Calculated properties

We ran rev-vdW-DF2 on adsorbed AlH3Cl on Al/Rh-terminated RhAl(110) and found that its d(Al_ads–Rh_surf), shortest is 2.56 Å, its nearest-neighbour distance from adsorbate Al to surface Al is 2.88 Å, its d(Cl_ads–Al_surf), shortest is 2.50 Å, its d(H_ads–Rh_surf), shortest is 1.65 Å, its Al-Cl bond length of the adsorbed species is 2.28 Å and its longest Al–H bond in the adsorbed species is 1.98 Å.